Calculated properties

Within r2SCAN+U, orthorhombic TlMnZrF7 [#63] is found to have an occupation n_6s per Tl atom of 1.9, a centroid of the occupied Tl 6s PDOS (E_VBM = 0) of -2.37 eV, an occupation n_6p per Tl atom of 0.3, a centroid of the occupied Tl 6p PDOS (E_VBM = 0) of -4.05 eV, an occupation n_3d per Mn atom of 5.1 and a centroid of the occupied Mn 3d PDOS (E_VBM = 0) of -1.25 eV. rhombohedral Sc3Zr5N8 [#166] was studied in r2SCAN meta-GGA, where its occupation n_3d per Sc atom equals 1.5, its normalized first moment of the occupied Sc 3d projected density of states about E_F equals -4.06 eV, its occupation n_4d per Zr atom equals 2.4, its normalized first moment of the occupied Zr 4d projected density of states about E_F equals -4.34 eV, its occupation n_2p per N atom equals 4.2 and its normalized first moment of the occupied N 2p projected density of states about E_F equals -4.87 eV. monoclinic NiSiSe3 [#12] was studied in r2SCAN+rVV10, where its occupation n_3d per Ni atom equals 8.8, its centroid of the occupied Ni 3d PDOS (E_VBM = 0) equals -1.20 eV, its occupation n_3p per Si atom equals 2.3, its occupation n_4p per Se atom equals 4.4 and its centroid of the occupied Se 4p PDOS (E_VBM = 0) equals -3.36 eV. hexagonal Zr6TiGa2 [#189] was studied in r2SCAN meta-GGA, where its occupation n_4p per Ga atom equals 2.5 and its normalized first moment of the occupied Ga 4p projected density of states about E_F equals -1.82 eV. Within r2SCAN meta-GGA, SrIr4Ga6 [P-6m2] is found to have an occupation n_5d per Ir atom of 8.2, a normalized first moment of the occupied Ir 5d projected density of states about E_F of -2.62 eV, an occupation n_4s per Ga atom of 1.1, a normalized first moment of the occupied Ga 4s projected density of states about E_F of -6.68 eV, an occupation n_4p per Ga atom of 2.0 and a normalized first moment of the occupied Ga 4p projected density of states about E_F of -3.89 eV. Within r2SCAN meta-GGA, Fe4Al13 [C2/m] is found to have an occupation n_3d per Fe atom of 7.2, a normalized first moment of the occupied Fe 3d projected density of states about E_F of -1.68 eV, an occupation n_3p per Al atom of 2.2 and a normalized first moment of the occupied Al 3p projected density of states about E_F of -4.12 eV. Within r2SCAN meta-GGA, triclinic PbOsF6 [#2] is found to have an occupation n_6s per Pb atom of 1.9, a centroid of the occupied Pb 6s PDOS (E_VBM = 0) of -6.86 eV, an occupation n_6p per Pb atom of 0.6, a centroid of the occupied Pb 6p PDOS (E_VBM = 0) of -6.17 eV, an occupation n_5d per Os atom of 5.4 and a centroid of the occupied Os 5d PDOS (E_VBM = 0) of -3.89 eV. Within r2SCAN meta-GGA, monoclinic Na2(OH)I [#11] is found to have an occupation n_2p per O atom of 5.2, a centroid of the occupied O 2p PDOS (E_VBM = 0) of -2.44 eV, an occupation n_1s per H atom of 0.3, a centroid of the occupied H 1s PDOS (E_VBM = 0) of -5.30 eV, an occupation n_5p per I atom of 5.7 and a centroid of the occupied I 5p PDOS (E_VBM = 0) of -1.72 eV. rhombohedral Ca2YBiO6 [#148] was studied in r2SCAN meta-GGA, where its occupation n_4d per Y atom equals 1.2, its centroid of the occupied Y 4d PDOS (E_VBM = 0) equals -1.91 eV, its occupation n_6s per Bi atom equals 0.9, its centroid of the occupied Bi 6s PDOS (E_VBM = 0) equals -7.98 eV, its occupation n_6p per Bi atom equals 1.1 and its centroid of the occupied Bi 6p PDOS (E_VBM = 0) equals -3.40 eV. orthorhombic Y2MgCo2 [#71] was studied in r2SCAN meta-GGA, where its occupation n_4d per Y atom equals 2.3, its normalized first moment of the occupied Y 4d projected density of states about E_F equals -1.75 eV, its occupation n_3d per Co atom equals 7.9 and its normalized first moment of the occupied Co 3d projected density of states about E_F equals -1.77 eV. Cu4NiGe2S7 [C2] was studied in r2SCAN meta-GGA, where its occupation n_4p per Ge atom equals 2.2, its occupation n_3p per S atom equals 4.7 and its normalized first moment of the occupied S 3p projected density of states about E_F equals -4.57 eV. BaCuGaP2 [C2/m] was studied in r2SCAN meta-GGA, where its occupation n_4p per Ga atom equals 2.0, its occupation n_3p per P atom equals 4.3 and its centroid of the occupied P 3p PDOS (E_VBM = 0) equals -3.37 eV. Within r2SCAN meta-GGA, monoclinic Ca2RhGe2 [#12] is found to have an occupation n_4d per Rh atom of 8.5, a normalized first moment of the occupied Rh 4d projected density of states about E_F of -2.57 eV, an occupation n_4s per Ge atom of 1.6, a normalized first moment of the occupied Ge 4s projected density of states about E_F of -8.51 eV, an occupation n_4p per Ge atom of 3.4 and a normalized first moment of the occupied Ge 4p projected density of states about E_F of -2.43 eV. Within r2SCAN meta-GGA, rhombohedral Co2Ni3Pd [#166] is found to have an occupation n_3d per Co atom of 7.7, a normalized first moment of the occupied Co 3d projected density of states about E_F of -2.99 eV, an occupation n_3d per Ni atom of 8.8, a normalized first moment of the occupied Ni 3d projected density of states about E_F of -2.26 eV, an occupation n_4d per Pd atom of 9.3 and a normalized first moment of the occupied Pd 4d projected density of states about E_F of -3.91 eV. Within r2SCAN meta-GGA, rhombohedral CaY4Se5 [#166] is found to have an occupation n_4d per Y atom of 2.2, an occupation n_4p per Se atom of 4.8 and a normalized first moment of the occupied Se 4p projected density of states about E_F of -5.11 eV. YCuSe2 [P21/c] was studied in r2SCAN meta-GGA, where its occupation n_4d per Y atom equals 1.8, its occupation n_3d per Cu atom equals 9.8, its centroid of the occupied Cu 3d PDOS (E_VBM = 0) equals -2.16 eV, its occupation n_4p per Se atom equals 4.8 and its centroid of the occupied Se 4p PDOS (E_VBM = 0) equals -3.15 eV. Within r2SCAN+rVV10, triclinic C13H17BrCl2N2OPtS [#2] is found to have an occupation n_4p per Br atom of 5.0, a centroid of the occupied Br 4p PDOS (E_VBM = 0) of -2.53 eV, an occupation n_3p per Cl atom of 5.6 and a centroid of the occupied Cl 3p PDOS (E_VBM = 0) of -1.58 eV. Within r2SCAN meta-GGA, V2RuC [R-3m] is found to have an occupation n_3d per V atom of 3.8, a normalized first moment of the occupied V 3d projected density of states about E_F of -2.88 eV, an occupation n_4d per Ru atom of 7.3, a normalized first moment of the occupied Ru 4d projected density of states about E_F of -2.73 eV, an occupation n_2p per C atom of 3.3 and a normalized first moment of the occupied C 2p projected density of states about E_F of -4.80 eV. Within r2SCAN meta-GGA, orthorhombic La2Pd8As [#38] is found to have an occupation n_5d per La atom of 1.9, a normalized first moment of the occupied La 5d projected density of states about E_F of -2.80 eV, an occupation n_4f per La atom of 0.2, a normalized first moment of the occupied La 4f projected density of states about E_F of -2.15 eV, an occupation n_4d per Pd atom of 9.3 and a normalized first moment of the occupied Pd 4d projected density of states about E_F of -2.91 eV. Pr2ReC2 [Pnma] was studied in r2SCAN meta-GGA, where its occupation n_5d per Pr atom equals 2.1, its normalized first moment of the occupied Pr 5d projected density of states about E_F equals -2.46 eV, its occupation n_5d per Re atom equals 5.7, its normalized first moment of the occupied Re 5d projected density of states about E_F equals -3.20 eV, its occupation n_2p per C atom equals 3.2 and its normalized first moment of the occupied C 2p projected density of states about E_F equals -3.26 eV. Within r2SCAN meta-GGA, trigonal ScMgPd2Ga2 [#164] is found to have an occupation n_4p per Ga atom of 2.6 and a normalized first moment of the occupied Ga 4p projected density of states about E_F of -2.86 eV. hexagonal Sc4GaC2Sb [#187] was studied in r2SCAN meta-GGA, where its occupation n_3d per Sc atom equals 1.7, its occupation n_4s per Ga atom equals 1.4, its normalized first moment of the occupied Ga 4s projected density of states about E_F equals -5.41 eV, its occupation n_4p per Ga atom equals 2.3, its normalized first moment of the occupied Ga 4p projected density of states about E_F equals -1.48 eV and its occupation n_2p per C atom equals 3.5. monoclinic Rb2K3US6 [#12] was studied in r2SCAN+rVV10, where its occupation n_4p per Rb atom equals 6.0, its normalized first moment of the occupied Rb 4p projected density of states about E_F equals -9.81 eV, its occupation n_3p per K atom equals 6.0, its normalized first moment of the occupied K 3p projected density of states about E_F equals -12.97 eV, its occupation n_6d per U atom equals 2.9 and its occupation n_5f per U atom equals 2.8. tetragonal La2Ni3Sb4 [#115] was studied in r2SCAN meta-GGA, where its occupation n_5d per La atom equals 2.3, its normalized first moment of the occupied La 5d projected density of states about E_F equals -2.52 eV, its occupation n_4f per La atom equals 0.2, its normalized first moment of the occupied La 4f projected density of states about E_F equals -1.69 eV, its occupation n_3d per Ni atom equals 9.0 and its normalized first moment of the occupied Ni 3d projected density of states about E_F equals -1.93 eV.